Crystal & Symmetry & System & Theory & Result \\
\hline
Pd3Te2 & R32, rhombohedral & (0001) slab, 10.6-Å-thick slab & PBEsol & density of states within about 0.2 eV of the Fermi level 0.627 states/eV per atom \\
AuAl8 & I4/mmm, tetragonal & - & LDA & density of states within about 0.2 eV of the Fermi level 0.334 states/eV per atom \\
NiV2S4 & C2/m & - & PBEsol & density of states within about 0.2 eV of the Fermi level 0.722 states/eV per atom \\
CaCoMnGe2 & I-4m2 & (100) surface, 3.9 Å film & HSEsol & density of states within about 0.2 eV of the Fermi level 0.257 states/eV per atom; spin polarisation near the Fermi level 79.48 %; largest spin moment on one atom 4.060 μB \\
Sc3CoIn2 & P4/mmm, tetragonal & - & LDA & density of states within about 0.2 eV of the Fermi level 0.703 states/eV per atom; spin polarisation near the Fermi level -11.32 %; largest spin moment on one atom 0.414 μB \\
Rh2CoSn & I4/mmm & (100) surface, 4.0 Å film & MS1 & density of states within about 0.2 eV of the Fermi level 0.704 states/eV per atom; spin polarisation near the Fermi level -21.44 %; largest spin moment on one atom 2.047 μB \\
Y5AuCu4 & P4/mmm, tetragonal & (101) slab, 10.2-Å-thick slab & HSE06 & density of states within about 0.2 eV of the Fermi level 0.468 states/eV per atom \\
NiAu3 & P4/mmm, tetragonal & - & vdW-DF3-opt1 & density of states within about 0.2 eV of the Fermi level 0.524 states/eV per atom; mean Fermi velocity 5.556 10⁵ m/s \\
Ru2PtAg & R3m & (11-20) surface, 6.8 Å film & r2SCAN & density of states within about 0.2 eV of the Fermi level 1.113 states/eV per atom \\
Co2AgAl4 & R-3m, rhombohedral & (11-20) slab, 7.0-Å-thick slab & MS0 & density of states within about 0.2 eV of the Fermi level 0.401 states/eV per atom; spin polarisation near the Fermi level 1.46 %; largest spin moment on one atom 1.576 μB \\
MnCoPt2Ni2 & P2/m, monoclinic & (001) slab, 19.0-Å-thick slab & PBEsol & density of states within about 0.2 eV of the Fermi level 1.141 states/eV per atom; spin polarisation near the Fermi level -4.95 %; largest spin moment on one atom 3.295 μB \\
MoReS4 & Pmmn & sheet, 1 layer & rev-vdW-DF2 & density of states within about 0.2 eV of the Fermi level 0.514 states/eV per atom \\
L21 ScPt2In & - & - & r2SCAN+SOC & density of states within about 0.2 eV of the Fermi level 0.436 states/eV per atom; mean Fermi velocity 7.470 10⁵ m/s \\
Zr2S & P-3m1, trigonal & (11-20) slab, 7.0-Å-thick slab & HISS & density of states within about 0.2 eV of the Fermi level 0.510 states/eV per atom \\
BaRh4Sn6 & I-42m, tetragonal & (001) slab, 9.6-Å-thick slab & HSE12s & density of states within about 0.2 eV of the Fermi level 0.480 states/eV per atom \\
LaAuSn & P63mc & (11-20) surface, 7.1 Å film & HSE06 & density of states within about 0.2 eV of the Fermi level 0.479 states/eV per atom \\
Au2Ag6Sb & - & (010) film, about 13 Å thick (on the ordered crystal's own axes), with Mg for the outermost Ag & PBEsol & density of states within about 0.2 eV of the Fermi level 0.352 states/eV per atom \\
Nb6VPt & I4/mmm & (100) surface, 11.4 Å film & optB88-vdW & density of states within about 0.2 eV of the Fermi level 1.055 states/eV per atom \\
CrIr5 & Cmmm, orthorhombic & - & HSE06 & density of states within about 0.2 eV of the Fermi level 0.528 states/eV per atom; spin polarisation near the Fermi level 31.38 %; largest spin moment on one atom 2.789 μB \\
ZrAu3 & Pmmn, orthorhombic & (100) slab, 9.6-Å-thick slab & mBEEF & density of states within about 0.2 eV of the Fermi level 0.628 states/eV per atom \\
Y2ScGa6 & P6/mmm & (10-10) surface, 6.3 Å film & r2SCAN & density of states within about 0.2 eV of the Fermi level 0.670 states/eV per atom \\
LaScAgGa & F-43m, cubic & (110) slab, 7.6-Å-thick slab & r2SCAN & density of states within about 0.2 eV of the Fermi level 0.901 states/eV per atom \\
Ta5Pt & C2/m, monoclinic & (100) slab, 19.3-Å-thick slab & r2SCAN+SOC & density of states within about 0.2 eV of the Fermi level 0.811 states/eV per atom \\
Nb11W & Immm & (001) surface, 9.8 Å film & PBEsol & density of states within about 0.2 eV of the Fermi level 1.250 states/eV per atom \\